Simulation summary

Crystal & Case & Theory & Remark & Result \\
\hline
gallium dangling bond bonded to three N with Ge substituted for the gallium atom, near the interface of SiO2 on the polar faces of GaN & 0.6 Å into the GaN from interface 1, the Ga face, (0001), of GaN against SiO2 & TASK & one site in one model; the same calculation in HSE06 missed its lab check & Fermi level position above the GaN VBM where the stable charge state changes between +1 and 0 1.26 eV \\
interstitial H near the Si3N4/GaN(1-100) interface & 1.3 Å into the amorphous Si3N4 from interface 2, bonded to 1 N at charge +1, bonded to 1 Si at charge -1 & TASK & one site in one model; a metastable level in HSE06; the H stays a proton, with its electrons on the stack's own atoms; the same calculation in HSE06 missed its lab check & Fermi level position above the GaN VBM where the stable charge state changes between 0 and -1 1.78 eV \\
V_O carrying 2 extra H atoms near the Al2O3/GaN(0001) heterointerface & 1.1 Å into the amorphous Al2O3 from interface 1, the Ga face, (0001), of GaN against Al2O3 & hybrid DFT (HSE06) & one site in one model; a metastable level; this method missed its lab check & Fermi level position above the GaN VBM where the stable charge state changes between +1 and 0 1.39 eV \\
near-interface V_Ga at Al2SiO5/GaN(0001) & 6.1 Å into the GaN from interface 1, the Ga face, (0001), of GaN against Al2SiO5, at a site bonded to 4 N & DFT (r2SCAN) & one site in one model; one charge is only metastable; the defect moves or rebonds away from this site; a broken-symmetry spin state; the same calculation in HSE06 missed its lab check & Fermi level position above the GaN VBM where the stable charge state changes between +2 and +1 -0.01 eV \\